Simulation summary

r²SCAN run on KRh2Ge2 in I4/mmm finished: incompressibility = 40 GPa
the study of doping limits (r2SCAN+rVV10, against HSE06's band edges) run on In₅P₃Te₃ in P222₁, No. 17 finished: p-type pinning energy relative to the VBM = -0.11 eV, E_CBM − E_pin for n-type doping = -0.25 eV
r2SCAN+rVV10 run on Ti₈Sn in I4/mmm, No. 139 finished: elongation of the Wulff polyhedron = 1.1, equilibrium crystal shape (ECS) flatness = 1, weighted surface energy γ̄ (Wulff shape) = 1.971 J/m2, formation energy of a 5 nm nanoparticle = 0.153 eV/atom, degree of sphericity of the equilibrium crystal habit = 0.94
r²SCAN run on Sr₄MgFe₃O₁₂ in Im3̄m, No. 229 finished: total magnetic moment per atom = 0.51 μB per atom
G₀W₀@r2SCAN run on InTaF6 in Fm-3m finished: computed G₀W₀ gap = 7.62 eV
r²SCAN run on Ra3Ga2O6 in I4/mmm finished: total magnetic moment per atom = 0.00 μB per atom
r2SCANh run on CaVSiO₅ in P2₁/c, No. 14 finished: computed energy band gap = 2.03 eV
r2SCAN+rVV10 run on (011̄5)-oriented Sb₂AsSe surface in R3̄m, No. 166 finished: electron work function = 4.28 eV
r²SCAN run on ZnHf6N3 in P21/m finished: average volume per atom = 15.2 Å³ per atom
r²SCAN run on KNbN₂ in Pbca, No. 61 finished: incompressibility = 55 GPa
r²SCAN run on ZrAuGa2 in P4/mmm, (111) surface finished: electron work function = 4.25 eV
r²SCAN run on (321)-oriented Ho₃Cu₃Sb₄ surface in I4̄3d, No. 220 (remark: may be polar) finished: surface formation energy = 1.15 J/m2
r²SCAN run on Sr₈Pd₂₃AuO₃₂ in I4̄m2, No. 119 finished: modulus of rigidity = 70 GPa, Young's modulus = 184 GPa
r2SCAN+rVV10 run on PbNi₇C₃₂O₃₂ in P1, No. 1 finished: computed energy band gap = 0.91 eV
r2SCAN+rVV10 run on (112)-oriented stannite-type Cu₂ZnGeTe₄ surface finished: surface formation energy = 0.52 J/m2
r²SCAN run on Ca3Al3SbSi2O14 in P321 finished: incompressibility = 118 GPa